First-principles data

| Formula | Symmetry | System | experiment | Functional | Remark | Result |
|---|---|---|---|---|---|---|
| Mg$_4$BeGa$_4$ | C2/m, #12 | (20-1) surface | - | r2SCAN | - | work function φ 3.57 eV |
| La$_2$OS | R-3m, #166 | - | - | r2SCAN | - | net magnetic moment μ 0.00 Bohr magnetons per atom |
| Sc$_2$CoSi$_2$ | C2/m, #12 | - | - | r2SCAN | - | rigidity modulus 84 GPa; Young's modulus (Y) 205 GPa |
| Ba7Sr6Cd(O2)14 | P-1 | - | - | r2SCAN | - | formation energy per atom -1.96 eV/atom |
| LaCu5P3 | Cmcm | - | - | r2SCAN | - | formation energy per atom -0.52 eV/atom |
| Hf2Ti | P-6m2 | - | - | r2SCAN | the magnetic order is undecided | net magnetic moment μ 0.07 Bohr magnetons per atom |
| AgFeO$_3$ | Pnma, #62 | element: O | - | r2SCAN+U | - | E$_f$(V_O) at the surface -0.14 eV |
| MgSe | Cmcm | - | - | r2SCAN | - | cell volume per atom 21.5 Å³/atom |
| TaNb2Re3 | Cmmm | (010) surface | - | r2SCAN | - | work function φ 4.70 eV |
| monoclinic GaTe | C2/m | (20-1) surface | GaTe (C2/m): ionisation energy 4.95 eV | r2SCAN | - | valence band maximum below the vacuum level 5.23 eV |
| Sc$_2$TiN$_3$ | I4/mmm, #139 | - | - | r2SCAN | - | incompressibility 235 GPa |
| Ti$_4$Ge$_7$TcF$_{32}$ | Pm, #6 | - | - | r2SCAN+rVV10 | the magnetic order is undecided | maximum local magnetic moment 3.38 Bohr magnetons; μ_0M_s 0.09 T; lowest energy among non-FM spin configurations, referenced to FM 0.0 meV per magnetic atom |